crystal	space group	system	theory	DOS within ~0.2 eV of E_F [states/eV per atom]
TaMo2WAs6	Cm	+3% uniaxial strain along [010]	revPBE	0.407